Calculated properties

Task: estimate the HSE06 (partly with r²SCAN force constants) + T-matrix and Boltzmann transport result for a strontium atom occupying an indium lattice site (Sr_In) in cubic indium oxide (In site with S6 symmetry, charge state -1, free-carrier scattering neglected, defect concentration 1 × 10²⁰ cm⁻³) (remark: the same calculation in r2SCAN missed its lab check on dopants that give free carriers; the defect's scattering is probably a little low).
Answer: κ_L at 200 K 19.4 W/(m·K), κ_L at 400 K 8.72 W/(m·K) and κ_L at 600 K 5.94 W/(m·K)

Task: estimate the r²SCAN + T-matrix and Boltzmann transport result for a sodium interstitial (Na_i) in zinc-blende boron phosphide (N_defect = 1e20 cm^-3, charge state +1, free-carrier scattering omitted) (remark: this method missed its lab check on dopants that give free carriers).
Answer: κ_L at 200 K 401 W/(m·K), κ_L at 400 K 181 W/(m·K) and κ_L at 600 K 125 W/(m·K)

Task: estimate the HSE06 (partly with r²SCAN force constants) + T-matrix and Boltzmann transport result for As on B's site in BN (space group F-43m) (charge +2, no free-carrier scattering, 1e20 defects/cm³) (remark: the same calculation in r2SCAN missed its lab check on dopants that give free carriers; the defect's scattering is probably a little low; from a small supercell, whose images affect the defect strongly).
Answer: κ_L at 200 K 545 W/(m·K), κ_L at 400 K 323 W/(m·K) and κ_L at 600 K 276 W/(m·K)

Q: What does HSE06 (partly with r²SCAN force constants) + T-matrix and Boltzmann transport give for a vacancy on the O sublattice of monoclinic gallium oxide (O site (CN = 3, two octahedral Ga neighbors), charge state 0, defect density 1e20 cm^-3, mean over crystal directions) (remark: the same calculation in r2SCAN missed its lab check; a lower structure may have been missed; this charge state may not be the stable one)?
A: The κ_L at 200 K is 20.8 W/(m·K), the κ_L at 400 K is 10.1 W/(m·K) and the κ_L at 600 K is 6.86 W/(m·K).

Q: What does HSE06 (partly with r²SCAN force constants) + T-matrix and Boltzmann transport give for a phosphorus atom occupying a nitrogen lattice site (P_N) in aluminum nitride (neutral defects, 1 × 10²⁰ cm⁻³, directionally averaged) (remark: the same calculation in r2SCAN missed its lab check)?
A: The κ_L at 200 K is 296 W/(m·K), the κ_L at 400 K is 137 W/(m·K) and the κ_L at 600 K is 92.8 W/(m·K).

Q: What does HSE06 (partly with r²SCAN force constants) + T-matrix and Boltzmann transport give for a vanadium atom occupying a gallium lattice site in indium gallium zinc oxide (space group R3m) (modeled as ordered, 1 x 10^20 defects per cm^3 of charge +2, ignoring phonon scattering by free carriers, mean over all directions) (remark: the same calculation in r2SCAN missed its lab check on dopants that give free carriers; the defect's scattering is probably a little low; the real, disordered material conducts heat much less well)?
A: The κ_L at 200 K is 37.6 W/(m·K), the κ_L at 400 K is 16.3 W/(m·K) and the κ_L at 600 K is 10.5 W/(m·K).

Q: What does PBEsol (partly with r²SCAN force constants) + T-matrix and Boltzmann transport give for oxygen at a substitutional site (O_Si) in silicon (neutral, off-site O, vacancy–interstitial-like, defect concentration 1×10²⁰ cm⁻³) (remark: the same calculation in r2SCAN missed its lab check; from a small supercell, whose images affect the defect strongly)?
A: The κ_L at 200 K is 54.5 W/(m·K), the κ_L at 400 K is 33.6 W/(m·K) and the κ_L at 600 K is 25.2 W/(m·K).

Task: estimate the PBEsol (partly with r²SCAN force constants) + T-matrix and Boltzmann transport result for Sn on Ge's site in rutile GeO2 (space group P42/mnm) (neutral, 1e20 defects/cm³, averaged over directions) (remark: the same calculation in r2SCAN missed its lab check).
Answer: κ_L at 200 K 63.3 W/(m·K), κ_L at 400 K 28.3 W/(m·K) and κ_L at 600 K 18.3 W/(m·K)

Task: estimate the HSE06 (partly with r²SCAN force constants) + T-matrix and Boltzmann transport result for a gold atom occupying an aluminum lattice site (Au_Al) in alpha-alumina (charge state -2, off-center Au, free-carrier scattering neglected, defect concentration 1×10²⁰ cm⁻³, directionally averaged) (remark: the same calculation in r2SCAN missed its lab check on dopants that give free carriers; the defect's scattering is probably a little low).
Answer: κ_L at 200 K 33.5 W/(m·K), κ_L at 400 K 18.3 W/(m·K) and κ_L at 600 K 13.0 W/(m·K)

Q: What does HSE06 (partly with r²SCAN force constants) + T-matrix and Boltzmann transport give for interstitial B in zinc-blende GeSi (space group F-43m) (ordered model, charge +1, no free-carrier scattering, 1e20 defects/cm³) (remark: the same calculation in r2SCAN missed its lab check on dopants that give free carriers; from a small supercell, whose images affect the defect strongly; the real, disordered material conducts heat much less well)?
A: The κ_L at 200 K is 126 W/(m·K), the κ_L at 400 K is 64.3 W/(m·K) and the κ_L at 600 K is 44.6 W/(m·K).

Task: estimate the PBEsol (partly with r²SCAN force constants) + T-matrix and Boltzmann transport result for O on Ge's site in diamond-cubic Ge (space group Fd-3m) (charge -2, O relaxed off the site, like an interstitial beside a vacancy, no free-carrier scattering, 1e20 defects/cm³) (remark: the same calculation in r2SCAN missed its lab check on dopants that give free carriers; rough, as its electronic state depends on the k-points; the host's gap nearly or wholly closes in this functional; rough, as it relaxed to another structure than r2SCAN's; that move may be an artifact of one k-point; rough, as its distortion may be an artifact of one k-point).
Answer: κ_L at 200 K 22.3 W/(m·K), κ_L at 400 K 14.5 W/(m·K) and κ_L at 600 K 10.8 W/(m·K)

Q: What does HSE06 (partly with r²SCAN force constants) + T-matrix and Boltzmann transport give for a vacancy on Mg's site in MgO (space group Fm-3m) (charge -2, no free-carrier scattering, 1e20 defects/cm³) (remark: the same calculation in r2SCAN missed its lab check on dopants that give free carriers; the defect's scattering is probably a little low; the change in the bonds probably reaches beyond the atoms calculated; a lower structure may have been missed; this charge state may not be the stable one)?
A: The κ_L at 200 K is 64.2 W/(m·K), the κ_L at 400 K is 32.5 W/(m·K) and the κ_L at 600 K is 21.4 W/(m·K).

Q: What does HSE06 (partly with r²SCAN force constants) + T-matrix and Boltzmann transport give for interstitial B in β-Si3N4 (space group P63/m) (charge +1, no free-carrier scattering, 1e20 defects/cm³, averaged over directions) (remark: the same calculation in r2SCAN missed its lab check on dopants that give free carriers; the defect's scattering is probably a little low; this method makes the pure crystal's conductivity far too high)?
A: The κ_L at 200 K is 162 W/(m·K), the κ_L at 400 K is 83.4 W/(m·K) and the κ_L at 600 K is 57.6 W/(m·K).

Task: estimate the HSE06 (partly with r²SCAN force constants) + T-matrix and Boltzmann transport result for a germanium atom occupying an aluminum lattice site (Ge_Al) in aluminum antimonide (N_defect = 1e20 cm^-3, charge state +1, free-carrier scattering omitted) (remark: the same calculation in r2SCAN missed its lab check on dopants that give free carriers; the defect's scattering is probably a little low).
Answer: κ_L at 200 K 66.3 W/(m·K), κ_L at 400 K 35.1 W/(m·K) and κ_L at 600 K 23.0 W/(m·K)

Q: What does r²SCAN + T-matrix and Boltzmann transport give for molybdenum at a substitutional site (Mo_C) in diamond (carbon) (q = +1, S = 1/2, n_def = 1 × 10²⁰ cm⁻³, no scattering by free electrons or holes) (remark: this method missed its lab check on dopants that give free carriers; leaves out scattering by the defect's spin or reorientation; rough, as its electronic state depends on the k-points)?
A: The κ_L at 200 K is 437 W/(m·K), the κ_L at 400 K is 350 W/(m·K) and the κ_L at 600 K is 337 W/(m·K).

Task: estimate the HSE06 (partly with r²SCAN force constants) + T-matrix and Boltzmann transport result for a magnesium atom occupying a silicon lattice site (Mg_Si) in 3C-silicon carbide (space group F-43m) (N_defect = 1e20 cm^-3, charge state -2, free-carrier scattering omitted) (remark: the same calculation in r2SCAN missed its lab check on dopants that give free carriers; the defect's scattering is probably a little low; may not be converged in the phonon mesh).
Answer: κ_L at 200 K 580 W/(m·K), κ_L at 400 K 258 W/(m·K) and κ_L at 600 K 171 W/(m·K)